Compound & Space group & System & Functional & Calculated bandgap [eV] \\
\hline
SrLaPt$_{2}$P$_{2}$(11$\bar{2}$0) surface & P$\bar{3}$m1 & 8.3 Å film & r²SCAN+SOC & 0.00 \\